harmonic transition-state theory on rev-vdW-DF2 predicts that the reaction SiCl2F2* → SiCl2F* + F* on Ru/Si-terminated CsCl-type RuSi(110) precovered with 12.3 F per nm² (0.97 nm² cell) (remark: this method missed its lab check on clean surfaces' barriers; the layer has a lower arrangement that the search missed; the surface itself rearranges; counts from the reactant's rearranged layer; may include a further rebuilding of the surface; only an estimate, as no saddle converged) has a common logarithm of the reaction probability per surface collision from the gas phase at 300 °C, layer blocking not included of -21.5.